Q: What does GGA-PBEsol give for RuCoPdSi6 (Imm2)?
A: The density is 5.661 g/cm³, the mean distance to the nearest neighbour is 2.329 Å, the lattice constant a is 3.814 Å, the lattice constant b is 6.197 Å, the lattice constant c is 10.79 Å and the mean distance from the Pd site to its 8 nearest neighbours is 2.533 Å.

Task: estimate the GGA-PBEsol result for ordered Hf0.25Zr0.75Se2 (Cmmm).
Answer: density 6.554 g/cm³, mean distance to the nearest neighbour 2.803 Å, lattice constant a 9.185 Å, lattice constant b 13.04 Å, lattice constant c 4.587 Å and mean distance from the Se site to its 4 nearest neighbours 2.815 Å

Q: What does GGA-PBEsol give for ordered Sc0.75Ga0.25N (R-3m)?
A: The density is 5.056 g/cm³, the mean distance to the nearest neighbour is 2.195 Å, the lattice constant a is 3.133 Å, the lattice constant c is 30.21 Å and the mean distance from the Ga site to its 6 nearest neighbours is 2.159 Å.

Q: What does GGA-PBEsol give for CdZnGa4O8 (F-43m) (-2.4% biaxial strain in the (110) plane)?
A: The density is 6.481 g/cm³, the mean distance to the nearest neighbour is 1.977 Å, the shortest distance from Ga to its first shell of neighbours is 1.959 Å, the longest distance from Ga to its first shell of neighbours is 2.036 Å and the strain normal to the (110) plane is 2.311 %.

Task: estimate the DFT-LDA result for CoNi3Si8 (I4/mmm).
Answer: density 5.082 g/cm³, mean distance to the nearest neighbour 2.291 Å, lattice constant a 5.308 Å and lattice constant c 21.33 Å

Q: What does GGA-PBE give for Sn2SbIn (Fm-3m)?
A: The density is 7.005 g/cm³, the mean distance to the nearest neighbour is 3.317 Å, the lattice constant a is 7.660 Å and the mean distance from the Sb site to its 8 nearest neighbours is 3.317 Å.

Q: What does r²SCAN give for TlCaBr3 (Pm-3m)?
A: The density is 4.486 g/cm³, the mean distance to the nearest neighbour is 3.053 Å, the lattice constant a is 5.638 Å and the mean distance from the Tl site to its 12 nearest neighbours is 3.987 Å.

Task: estimate the DFT-LDA result for WO2Cl (P4/mmm).
Answer: density 6.155 g/cm³, mean distance to the nearest neighbour 2.010 Å, lattice constant a 3.771 Å, lattice constant c 4.768 Å and mean distance from the Cl site to its 2 nearest neighbours 2.384 Å